Simulation summary

Fe3MnTa2 (space group R-3m) was studied in DFT-r2SCAN, where its unscreened plasma energy of free electrons equals 3.56 eV, its lowest plasmon equals 20.57 eV, its sunlight absorbed by an opaque piece equals 39 %, its daylight through a 10 nm film equals 14 %, its width of hyperbolic range equals 0.00 eV and its mean interband ε2 from 800 to 2500 nm equals 40.

Within DFT-r2SCAN, Sn3MgCa4 (space group I4/mcm) is found to have a unscreened plasma energy of free electrons of 2.59 eV, a least unscreened plasma energy over polarisations of 1.93 eV, a lowest plasmon of 12.09 eV, a sunlight absorbed by an opaque piece of 54 %, a daylight through a 10 nm film of 23 % and a width of hyperbolic range of 0.07 eV.

Ti2N (space group R-3m) was studied in DFT-r2SCAN, where its unscreened plasma energy of free electrons equals 3.34 eV, its least unscreened plasma energy over polarisations equals 2.13 eV, its lowest plasmon equals 14.37 eV, its sunlight absorbed by an opaque piece equals 45 %, its daylight through a 10 nm film equals 26 % and its width of hyperbolic range equals 0.00 eV.

Within DFT-r2SCAN, B2 CdY is found to have a unscreened plasma energy of free electrons of 4.35 eV, a lowest plasmon of 12.18 eV, a sunlight absorbed by an opaque piece of 48 %, a daylight through a 10 nm film of 29 % and a mean interband ε2 from 800 to 2500 nm of 12.

Within DFT-r2SCAN, Al14Mg13 (space group Im-3m) is found to have a unscreened plasma energy of free electrons of 7.11 eV, a lowest plasmon of 13.55 eV, a plasmonic quality −ε1/ε2 at 633 nm of 2.5, a sunlight absorbed by an opaque piece of 10 %, a daylight through a 10 nm film of 14 % and a mean interband ε2 from 800 to 2500 nm of 68.

InPt4Gd (space group F-43m) was studied in DFT-r2SCAN, where its unscreened plasma energy of free electrons equals 3.57 eV, its lowest plasmon equals 13.02 eV, its sunlight absorbed by an opaque piece equals 42 %, its daylight through a 10 nm film equals 14 % and its mean interband ε2 from 800 to 2500 nm equals 38.

Pd3Ni3Mo (space group P63/m) was studied in DFT-r2SCAN, where its unscreened plasma energy of free electrons equals 2.18 eV, its least unscreened plasma energy over polarisations equals 2.10 eV, its lowest plasmon equals 8.90 eV, its plasmonic quality −ε1/ε2 at 633 nm equals 0.28, its sunlight absorbed by an opaque piece equals 31 % and its daylight through a 10 nm film equals 12 %.

Within DFT-r2SCAN, Zn2Ir3Ti2 (space group C2/m) is found to have a unscreened plasma energy of free electrons of 3.62 eV, a least unscreened plasma energy over polarisations of 3.41 eV, a lowest plasmon of 12.96 eV, a sunlight absorbed by an opaque piece of 47 %, a daylight through a 10 nm film of 19 % and a width of hyperbolic range of 0.00 eV.

TaNiBa2O6 (space group Fm-3m) was studied in r2SCAN+U, where its unscreened plasma energy of free electrons equals 2.62 eV, its lowest plasmon equals 1.77 eV, its width of clear window above plasmon equals 2.34 eV, its sunlight absorbed by an opaque piece equals 70 %, its daylight through a 10 nm film equals 94 % and its mean interband ε2 from 800 to 2500 nm equals 6.0.

Within DFT-r2SCAN, AlHf2 (space group P63/mmc) is found to have a unscreened plasma energy of free electrons of 3.82 eV, a least unscreened plasma energy over polarisations of 3.55 eV, a lowest plasmon of 16.71 eV, a sunlight absorbed by an opaque piece of 47 %, a daylight through a 10 nm film of 24 % and a width of hyperbolic range of 0.00 eV.

Heusler SnPd2Tm was studied in DFT-r2SCAN, where its unscreened plasma energy of free electrons equals 4.75 eV, its lowest plasmon equals 13.11 eV, its plasmonic quality −ε1/ε2 at 633 nm equals 0.48, its sunlight absorbed by an opaque piece equals 43 %, its daylight through a 10 nm film equals 36 % and its mean interband ε2 from 800 to 2500 nm equals 26.

SrLa2SbN (space group P4/mmm) was studied in r2SCAN+rVV10, where its unscreened plasma energy of free electrons equals 4.39 eV, its lowest plasmon equals 10.86 eV, its sunlight absorbed by an opaque piece equals 53 %, its daylight through a 10 nm film equals 78 %, its width of hyperbolic range equals 0.00 eV and its mean interband ε2 from 800 to 2500 nm equals 13.

CaNiCuGa2 (space group I-4m2) was studied in DFT-r2SCAN, where its unscreened plasma energy of free electrons equals 5.97 eV, its least unscreened plasma energy over polarisations equals 5.60 eV, its lowest plasmon equals 13.51 eV, its plasmonic quality −ε1/ε2 at 633 nm equals 0.26, its sunlight absorbed by an opaque piece equals 32 % and its daylight through a 10 nm film equals 31 %.

Zn3TcZr4 (space group P4/mmm) was studied in DFT-r2SCAN, where its unscreened plasma energy of free electrons equals 3.00 eV, its least unscreened plasma energy over polarisations equals 2.02 eV, its lowest plasmon equals 15.45 eV, its sunlight absorbed by an opaque piece equals 46 %, its daylight through a 10 nm film equals 18 % and its width of hyperbolic range equals 0.00 eV.

RhCoAs (space group F-43m) was studied in DFT-r2SCAN, where its unscreened plasma energy of free electrons equals 4.90 eV, its lowest plasmon equals 21.20 eV, its plasmonic quality −ε1/ε2 at 633 nm equals 0.29, its sunlight absorbed by an opaque piece equals 40 %, its daylight through a 10 nm film equals 24 % and its mean interband ε2 from 800 to 2500 nm equals 27.

AlSc4C2Sb (space group P-6m2) was studied in DFT-r2SCAN, where its unscreened plasma energy of free electrons equals 4.40 eV, its least unscreened plasma energy over polarisations equals 0.45 eV, its lowest plasmon equals 13.97 eV, its plasmonic quality −ε1/ε2 at 633 nm equals 0.17, its sunlight absorbed by an opaque piece equals 46 % and its daylight through a 10 nm film equals 39 %.